Calculated properties

When a magnesium-for-gallium substitution adjacent to a cadmium-for-gallium substitution in wurtzite gallium nitride (charge 0, spin 1, about Cs symmetry, nucleus: N with 3 Ga at 1.95 to 1.96 Å and 1 Cd at 2.21 Å, 3.61 Å from the atom with the most spin) is calculated with r²SCAN on HSE06 geometries, the quadrupole coupling eQVzz/h of ¹⁴N is 1.34 MHz and the net spin on the atom (in its Voronoi cell) is 0.292 electrons. We ran PBEsol on HSE06 geometries on a magnesium-for-boron substitution adjacent to a carbon-for-boron substitution in hexagonal boron nitride (at the measured lattice, charge +1, spin 1/2, about C1 symmetry, nucleus: N with 3 B at 1.45 to 1.46 Å, 2.41 Å from the atom with the most spin) (remark: the sign means little, as η is near 1) and found that its quadrupole coupling eQVzz/h of ¹⁴N is 0.19 MHz. When a nitrogen-for-oxygen substitution adjacent to an iron-for-gallium substitution in beta-gallium oxide (charge +1, spin 5/2, on the Ga site with 6 O at a mean 2.00 Å and the O site with 3 Ga at a mean 1.87 Å, about Cs symmetry, nucleus: N with 1 O at 1.51 Å, 2 Ga at 1.96 Å and 1 Fe at 2.09 Å, part of the defect, 2.09 Å from the atom with the most spin) is calculated with r²SCAN on HSE06 geometries, the quadrupole coupling eQVzz/h of ¹⁴N is 8.18 MHz and the net spin on the atom (in its Voronoi cell) is 0.117 electrons. When a cadmium-for-aluminum substitution in w-aluminum nitride (charge +1, spin 1, about C1 symmetry, nucleus: N with 3 Al at 1.89 to 1.92 Å and 1 Cd at 2.20 Å, with the most spin, mean of 2 alike) is calculated with r²SCAN on HSE06 geometries, the quadrupole coupling eQVzz/h of ¹⁴N is 4.48 MHz and the net spin on the atom (in its Voronoi cell) is 0.486 electrons. We ran PBEsol on HSE06 geometries on a nitrogen-for-oxygen substitution adjacent to a nitrogen-for-oxygen substitution in IGZO [P2/m] (Ga and Zn ordered in rows, charge +1, spin 1/2, on the O site with 2 Ga and 2 Zn at a mean 1.99 Å and the O site with 2 Ga and 2 Zn at a mean 1.99 Å, about C2h symmetry, nucleus: N with 1 N at 1.39 Å, 1 Ga at 1.85 Å and 2 Zn at 2.27 to 2.29 Å, part of the defect and with the most spin, mean of 2 alike) (remark: the sign means little, as η is near 1) and found that its quadrupole coupling eQVzz/h of ¹⁴N is -2.98 MHz.